Within LAK, a W vacancy in a stack of amorphous HfO2 between W(110) electrodes with 6.2 more O per nm² (in the electrode's outer plane at interface 1, at a site bonded to 2 O + 6 W, 8.8×10¹³ per cm²) (remark: one site in one model; includes a wider rearrangement of the stack; only its sign was checked against measurements) is found to have a ΔSBH for electrons (positive = increase in effective work function) of -0.07 eV. interstitial Cl in a stack of monoclinic ZrO2(010) between TiN(001) electrodes with 5.5 extra O per nm² (distance to the outermost electrode plane 2.3 Å, interface 1, sheet density 9.2×10¹³ cm⁻²) was studied in PBEsol (remark: one site in one model; only its sign was checked against measurements), where its ΔSBH for electrons (positive = increase in effective work function) equals 0.06 eV. Within r2SCAN, interstitial O in a stack of amorphous SiO2 between Ru(0001) electrodes with 1.1 more O per nm² (distance to the outermost electrode plane 1.2 Å, interface 1, sheet density 10.5×10¹³ cm⁻²) (remark: one site in one model; only metastable here; only its sign was checked against measurements) is found to have a ΔSBH for electrons (positive = increase in effective work function) of 0.04 eV. an N vacancy in a sandwich of monoclinic HfO2(001) between TaN(001) electrodes (depth in electrode 4.2 Å (from interface 1), coordination 6 Ta, sheet density 7.5×10¹³ cm⁻²) was studied in LAK (remark: one site in one model; only its sign was checked against measurements), where its ΔSBH for electrons (positive = increase in effective work function) equals -0.02 eV.